MACE-MPA-0+D3(BJ) (machine-learned potential) gives Sn4GeSe10 (P-3m1) (remark: without LO-TO splitting) a highest zone-center phonon frequency of 226 cm-1.
DFT (r2SCAN) gives LaBiAl2O6 (R32) a computed band gap of 3.22 eV.